DFT results

| Compound | Space group | Case | Method | Remark | Result |
|---|---|---|---|---|---|
| C on O's site with added H near the interface of amorphous Al2O3 on amorphous In3GaZn2O8 | - | 2.3 Å into the amorphous In3GaZn2O8 from interface 1 | HSE06 hybrid DFT | one site in one model; one charge is only metastable; the glass itself may hold the carrier; the passivant doesn't stay bonded at the defect; includes a wider rearrangement of the stack; an unsure charge correction; its depth differs with its charge; this method missed its lab check | E(+7/+5) − EV, with EV of amorphous In₃GaZn₂O₈ 2.37 eV |
| anatase titania | I4₁/amd, no. 141 | gadolinium atom occupying a titanium lattice site (Gd_Ti) | r2SCAN with HSE06 band edges | the host's gap is unsure; the carriers probably lie mostly on the host's atoms; this method missed its lab check; 4f levels left out | double donor level (+2/+1) above Ev 0.67 eV; double donor level (+2/+1) below Ec 2.96 eV; transition level (+1/−1) above Ev 0.93 eV; transition level (+1/−1) below Ec 2.71 eV |
| interstitial hydrogen near the interface of hexagonal BN on single-layer WSe₂ | - | 0.5 Å into the monolayer WSe2 from interface 2, bonded to 1 N at charge +1, bonded to 1 B at charge -1, Fermi level at the VBM of monolayer WSe2, against H2 molecules | r2SCAN+rVV10 | one site in one model; includes a wider rearrangement of the stack; not checked against measurements | E_form(q = 0) 1.96 eV |
| the reaction SiBrI* → SiI* + Br* on Si-terminated HfSi(210) (axes b < c < a) | - | - | RPBE//rev-vdW-DF2 | not checked against measurements | reaction energy with each species adsorbed separately -0.32 eV |